triclinic ordered Cd2Sn2.5Ge0.5O8 [P-1, no. 2], V_O^{0} (site 5 of 8), 26-atom cell, from the pure elements; DFT-r2SCAN; defect formation enthalpy ΔH_f: 3.08 eV
cubic copper thiochromite (CuCr2S4) [Fd-3m, no. 227], Al_Cu, 1 in 4; MACE-MPA-0 (machine-learned potential); energy of substitution: -1.95 eV
hexagonal GaPtSr (11-20) surface [P-6m2, no. 187], 10.8 Å film; DFT-r2SCAN (remark: doubtful); density of electronic states g(E) within roughly 0.2 eV on either side of the Fermi level: 0.450 states/eV per atom
trigonal GaGeSbSe [P3m1, no. 156], 2D sheet, 1 layer; HSE06+D3; ionization potential: 5.17 eV
Mg3ZnHgSTe4 [Cm]; DFT (LDA) (remark: doubtful: it includes the strain energy of another functional's geometry); energy of mixing ΔE_mix (reference states: Mg3Zn2STe4 and Mg3Hg2STe4, both in space group R3m): -2.877 meV/atom
tetragonal AlIn8 (100) surface [I4/mmm, no. 139], 10.1 Å film; HISS (remark: doubtful); density of electronic states g(E) within roughly 0.2 eV on either side of the Fermi level: 0.398 states/eV per atom
orthorhombic CdSTe2Zn2 (010) surface [Imm2, no. 44], 12.8 Å film; HISS+SOC; calculated minimum direct energy gap: 2.094 eV
tetragonal BiNiY [I-4m2, no. 119], V_Y^{0}, under +2% of biaxial strain in the (001) plane, 24-atom cell, from the pure elements; PET-OMat-S (machine-learned potential); defect formation enthalpy ΔH_f: 3.39 eV
greenockite (cadmium sulfide), Ca_Cd, 1 in 18; DFT-PBEsol; energy of substitution: -2.43 eV
orthorhombic ordered NbAs0.125P0.875 [Amm2, no. 38], S_P (site 4 of 5), 1 in 14; DFT-r2SCAN; density of electronic states g(E) within roughly 0.4 eV on either side of the Fermi level: 0.271 states/eV per atom
rock-salt indium arsenide, Ir_In, 1 in 16; r2SCAN+SOC; density of electronic states g(E) within roughly 0.4 eV on either side of the Fermi level: 0.468 states/eV per atom
hexagonal Al3Ge2NiY3 (10-10) surface [P-62m, no. 189], 11.9 Å film; DFT-r2SCAN; density of electronic states g(E) within roughly 0.2 eV on either side of the Fermi level: 0.298 states/eV per atom
MgVCo2 [P4/mmm]; DFT-r2SCAN; magnetization M: 0.33 Bohr magnetons per atom
orthorhombic CGaV3 [Cmcm, no. 63], Si_C, 1 in 6; optPBE-vdW (remark: doubtful: it includes the strain energy of another functional's geometry); energy of substitution: 3.39 eV
rhombohedral ordered In0.5Ga0.5P [R-3m, no. 166], V_In^{0}, 32-atom cell, from the pure elements; DFT-HSE06 (remark: doubtful: it includes the strain energy of another functional's geometry); defect formation enthalpy ΔH_f: 2.82 eV
cubic AlCoHfIr [F-43m, no. 216]; optB86b-vdW; magnetization M: 0.25 Bohr magnetons per atom